DFT results

Q: What does r2SCAN+rVV10 give for a 3-atom Al cluster on hydroxylated monoclinic HfO2(-111), with 2.3 terminal OH and 2.3 bridging OH per nm² (lowest heaped or upright form)?
A: The r_min(Al-Al) within the cluster is 2.49 angstrom, the shortest bond length to surface O is 1.87 angstrom, the Hirshfeld-partitioned net spin moment on the supported cluster is 0.6 μ_B and the adhesion energy of the cluster to the support, without cluster relaxation energy (positive = attractive) is 3.42 eV.